Calculated properties

Compound & Space group & Functional & Remark & Formation energy [eV per atom] \\
\hline
VFeCoAg & Pmmm & DFT-PBEsol & doubtful & 0.23 \\
GeO₈Si₂Zr & #6 & DFT-HSE06 & doubtful: it includes the strain energy of another functional's geometry & -2.59 \\
CrRu₅ & #189 & PET-OMat-S (machine-learned potential) & - & 0.01 \\
CaCoSn & #129 & MS-PBEl & doubtful: it includes the strain energy of another functional's geometry & -0.31 \\
NbSbTi₂ & #123 & PET-OMat-S (machine-learned potential) & - & -0.35 \\
MnO₆PdPt & #163 & rev-vdW-DF2 & - & -0.95 \\
Au₃BiS₄ & #12 & PET-OMAD-S (machine-learned potential) & - & -0.07 \\
Cd₅Se₃Te₃Zn & #6 & SevenNet-0 (machine-learned potential) & - & -0.54 \\
Cd₂Fe₃Tl & #123 & DFT-PBEsol & - & 0.48 \\
Co3CuSn4 & P3m1 & DFT (LDA) & doubtful: it includes the strain energy of another functional's geometry & 0.40 \\
Mo₃S₂Se₄ & #8 & PET-OMat-S+D3(BJ) (machine-learned potential) & - & -0.79 \\
Ag₃Pt & #221 & RPA@r2SCAN & - & 0.01 \\
ordered Sn₁.₅Ge₀.₅N & #194 & SOGGA11 & - & 0.42 \\
GaNi₄SbSn₂ & #139 & DFT-HSE06 & - & 0.06 \\
InYZn & #189 & PET-MAD-S 1.6 (machine-learned potential) & - & -0.53 \\
Al₆AuNiPt₂ & #156 & optPBE-vdW & - & -0.75 \\